First-principles data

1. isolated Sn adatom at the B-type step (triangular microfacet) on Hf(0001): RPBE (remark: the same calculation in r2SCAN+rVV10 missed its lab check on barriers; the program warned about an electronic state) E$_d$ for hopping along the lower side of the step edge 0.262 eV, activation energy for hopping down over the step edge, starting at the upper edge 0.876 eV, downhill exchange barrier at the step, from the upper edge 0.190 eV